DFT results

Compound, Case, Functional, Remark, Length of the breaking Mo-O bond in the transition state [Å], "Magnitude of the imaginary vibrational wavenumber at the saddle point, slab kept rigid [cm⁻¹]", q_Bader(ads) at the TS [e], ZPVE correction to the forward barrier height [eV]
"bond-breaking step MoO₂I* → MoOI* + O* on oxygen-precovered molybdenum (110), 6.2 O nm⁻²", lateral cell area: 1.12 nm², rev-vdW-DF2, "the layer rearranges into a higher form than its reference, and a lower one may exist", 2.90, 28, -1.66, -0.01